First-principles data

Compound; Symmetry; System; Theory; Computed energy gap [eV]; measured
SrBa2I6; P-62m; uniaxially strained by -0.8% along [11-20]; DD-RSH-CAM; 4.49; -
SiHCl3; P63; under an applied pressure of 2 GPa; r²SCAN+D3(BJ); 6.40; -
Au2Mg2Ba; I4/mmm; uniaxially strained by +1.5% along [001]; HSE03; 0.00; -
ε-molybdenum(VI) oxide; -; -; HSE06; 3.23; MoO3 (Pnma): band gap 2.9 eV
InAl5P2As4; P3m1; at 0.5 GPa; LDA; 0.57; -
Co6RhRu; Pmm2; +2% (001) biaxial strain, out-of-plane dimension fixed; PBEsol; 0.00; -
Ta2MgS4; Pnnm; -; MN15; 2.34; -
PbMoF6; P312; -1.5% uniaxial strain along [0001]; HSE06; 2.08; -
AgSbS16F6; C2/c; under an applied pressure of 2 GPa; HSE06+D3(BJ); 3.45; -
Ni4PdTi; F-43m; uniaxially strained by +1.2% along [001]; vdW-DF2; 0.00; -
Ca2CoAu3; C2/m; -; HSE06; 0.00; -
Re5WNb2; Imm2; -; LDA; 0.00; -